Simulation summary

crystal, space group, case, functional, remark, result
ilmenite-type ZnSnO3, R-3, "Ca substituting for Zn, 1 in 8", DFT-r2SCAN, -, ΔE_sub -3.5 eV
TiV3(001) slab, No. 63, 4.2 Å film, DFT-r2SCAN, -, avg. NN distance rNN 2.393 Å; slab thickness d between the centres of the outermost atoms 2.830 Å; minimum distance between any two atoms 2.330 Å
Ba2SiS4 (barium thiosilicate), No. 11, "gallium dopant on a silicon site, 1 in 4", DFT (LDA), doubtful: it includes the strain energy of another functional's geometry, ΔE_sub 1.6 eV
CaNi4Sb2(101) slab, No. 140, 13.5 Å film, DFT-PBEsol, -, mean density of states in a window of roughly ±0.2 eV centred on EF 0.731 states/eV per atom
Ag7AuHf2, No. 38, -, DFT-r2SCAN, -, "mean density of states in a window of roughly ±0.4 eV centred on EF 0.510 states/eV per atom; E_mix (ref. HfAu4 and HfAg4, both I4/mmm) 13.80 meV per atom"
B2 ruthenium aluminide, -, -, BEEF-vdW, -, mean density of states in a window of roughly ±0.4 eV centred on EF 0.775 states/eV per atom
AgCuAsO4, I-4, -, DFT-PBEsol, -, largest single-site spin moment (m_max) 0.496 μ_B
CGaTa2 MAX phase, -, -, DFT-r2SCAN, -, mean density of states in a window of roughly ±0.4 eV centred on EF 0.330 states/eV per atom
Ta2W, -, "thin film exposing the (110) face, about 9 Å thick ({611} on the underlying cubic axes), with Mn for the outermost W", DFT-HSE06, -, magnetization M 0.4 μB per atom
GaPt3Si4Sr2, No. 21, "aluminum dopant on a silicon site (site 1 of 3), 1 in 12", PET-OMAD-S (machine-learned potential), -, ΔE_sub -0.1 eV
Al5NiPt2Ru2(110) slab, No. 123, 6.4 Å film, DFT-HSE06, -, work function 4.9 eV
V2MoSi, Ama2, "(110) surface, 5.8 Å film", DFT-r2SCAN, -, avg. NN distance rNN 2.412 Å; slab thickness d between the centres of the outermost atoms 4.508 Å; minimum distance between any two atoms 2.319 Å